Computed values

Si2C [I-4m2, #119] by MS0 -> D(E) averaged from about 0.2 eV below to about 0.2 eV above E_F 0.074 states/eV per atom
Mo2RuNi, (100) slab, approximately 8 Å in thickness, {110}-oriented with respect to the parent tetragonal axes by DFT (r2SCAN) -> D(E) averaged from about 0.2 eV below to about 0.2 eV above E_F 0.839 states/eV per atom
Co2PtNi2 [I4/mmm], (110) surface, 3.6 Å film by DFT (r2SCAN) (remark: doubtful) -> D(E) averaged from about 0.2 eV below to about 0.2 eV above E_F 0.988 states/eV per atom
MgSc5Ni4 [P4/mmm] by DFT (r2SCAN) -> D(E) averaged from about 0.2 eV below to about 0.2 eV above E_F 0.693 states/eV per atom
orthorhombic Cu3Ge (100) surface, 10.4 Å thick film by DFT (r2SCAN) -> D(E) averaged from about 0.2 eV below to about 0.2 eV above E_F 0.336 states/eV per atom
WMo8 [I4/mmm], (101) surface, 8.9 Å film by DFT (PBEsol) -> D(E) averaged from about 0.2 eV below to about 0.2 eV above E_F 0.917 states/eV per atom
Mg3Rh2Zn4 (100) surface [C2/m, #12], 8.3 Å thick film by r2SCAN+SOC -> D(E) averaged from about 0.2 eV below to about 0.2 eV above E_F 0.319 states/eV per atom
V5Pd (100) surface [C2/m, #12], 13.3 Å thick film by r2SCAN+SOC -> D(E) averaged from about 0.2 eV below to about 0.2 eV above E_F 0.928 states/eV per atom